Computed values

Calculations on an O atom (bonded to 1 Ga and 2 Zn; 2.93 Å from the defect) at an O vacancy (charge 0; the missing O was bonded to 1 Ga and 3 Zn; nearest metals Ga at 1.4 Å, Zn at 1.7 Å, Zn at 2.0 Å, Zn at 2.3 Å and Zn at 3.4 Å) in a-Ga-Zn-O (cation ratio Ga:Zn = 1:5) with HSE06 on r²SCAN geometries (remark: such values missed their lab check; a learned potential made the glass) yield a ¹⁷O quadrupole coupling constant (C_Q) of 3.79 MHz.
With r²SCAN, we obtain for a pair made of a substitutional Pt dopant and a substitutional Te dopant in diamond cubic silicon (lowest formation energy configuration for each q) (remark: the spin is unsure) a relaxation volume ΔV_rel of the 0 charge state of 11.5 Å^3, a lowest (most negative or least positive) strain derivative of the formation energy among defect orientations, (001) biaxial tension, q = 0 of -177 meV/%, an upper bound over defect orientations of the formation energy change per unit tensile biaxial strain in the (001) plane, defect charge 0 of -44 meV/%, a strain derivative of the defect formation energy for uniaxial stress along [110] (tensile strain positive), charge state 0, minimum over defect orientations of -109 meV/% and a dE_f/dε for uniaxial stress ∥ [110] (ε > 0 in tension, q = 0, max. over orientations) of 33 meV/%.
With HISS, we obtain for a regular Si-Si bond with added H and F near the interface of SiO2 on Si0.75Ge0.25(001) strained to Si (1.6 Å into the Si0.75Ge0.25 from interface 1) (remark: one site in one model; its depth differs with its charge; not checked against measurements) an Eb relative to isolated H and F atoms (positive if bound), charge state q = 0 before and after binding of 6.94 eV, a binding energy (positive if bound) relative to a free H atom and a free F atom (Fermi level at the VBM of Si0.75Ge0.25) of 6.94 eV, a binding energy (positive if bound) relative to a free H atom and a free F atom (Fermi level at mid-gap of Si0.75Ge0.25) of 6.94 eV and a binding energy (positive if bound) relative to a free H atom and a free F atom (Fermi level at the CBM of Si0.75Ge0.25) of 6.94 eV.
With GGA-PBEsol, we obtain for the band of the Si-O stretch of O bonded to Si and three Ti (mixed with the symmetric Ti-O stretch of O bonded to Si and three Ti; one mode per cell) at the reacting site after the step O-H* + SiMe3(NMe2) → O-SiMe3* + HNMe2 on TiN(111) with a full layer of O where the next N would be and H on 1/3 of those O (lateral cell size 0.9 nm²) (remark: such values missed their lab check in r2SCAN+rVV10; an idealized termination; the product may have lower forms) an ω_harm of 715 1/cm.
Calculations on a pair made of F incorporated on the C sublattice and Sc incorporated on the Si sublattice in 4H-silicon carbide (lowest formation energy configuration for each q) with DD-r²SCAN (remark: not checked against measurements) yield an Ω_rel for q = +2 with EF at the valence-band maximum of 10.8 Å^3, a relaxation volume in charge state +2 with the Fermi level at the conduction band minimum of 11.8 Å^3, a rate of change of the formation energy with equibiaxial tensile strain in (001), charge +2, Fermi level at the top of the valence band of -393 meV/%, a strain sensitivity of the defect formation energy under [100] uniaxial tensile stress, signed minimum over orientations (q = +2, Fermi level at VBM) of -165 meV/% and a maximum strain derivative of the defect formation energy over orientations, uniaxial tension along [100], charge state +2, Fermi level at the VBM of -151 meV/%.
With PBEsol on r²SCAN geometries, we obtain for Be incorporated on the Al sublattice in AuAl2 (purple plague) (Fm-3m, cubic) (remark: not checked against measurements) a heat of solution of beryllium (references: bulk Be and bulk Al) of 0.93 eV.
Calculations on Al(CH3)2 on Al/Co-terminated CoAl(110) with 6.6 preadsorbed CH3 per nm² (simulation cell of 0.91 nm² in the surface plane) with optB88-vdW//rev-vdW-DF2 (remark: the same calculation in rev-vdW-DF2 missed its lab check on clean surfaces; the layer rearranges into a higher form than its reference, and a lower one may exist; an adsorbed state may be short-lived) yield a ΔEf (vs. Al(s), CH4(g), H2(g)) of 0.43 eV and a change in adsorption energy relative to the clean surface (positive = weaker binding) of 0.64 eV.
With r²SCAN+rVV10, we obtain for the band of the Ga-H stretch of GaH bonded to three N (2 modes per cell) at the reacting site before the step H* + H* → H2(g) (at two neighbouring top atoms (Ga-H and Ga-H); with H on three top atoms in four) on H-covered Al0.25Ga0.75N(0001) (lateral cell size 1.0 nm²) a harmonic vibrational frequency of the band's lowest mode of 2003 1/cm and a harmonic wavenumber of the highest mode in the band of 2011 1/cm.